DFT results

gaseous Zr(NMe2)3(SMe)⁻, doublet, anion of: tris(dimethylamido)(methanethiolato)zirconium by ωB97X-D3(BJ) -> θ$_{max}$(N–Zr–S) 117 degrees